Calculated properties

| crystal | case | method | remark | result |
|---|---|---|---|---|
| isolated neutral Os–Hg atom pair | lowest electronic state found, head-on collision, by centre-of-mass energy | scalar-relativistic MP2 | not checked against measurements | distance of closest approach (at 300 eV) 1.029 Å |
| an isolated pair of neutral Re and Ir atoms | lowest electronic state found, head-on collision, by centre-of-mass energy | scalar-relativistic r2SCAN | not checked against measurements | distance of closest approach (at 300 eV) 0.995 Å; distance of closest approach (at 1000 eV) 0.768 Å; distance of closest approach (at 3000 eV) 0.584 Å |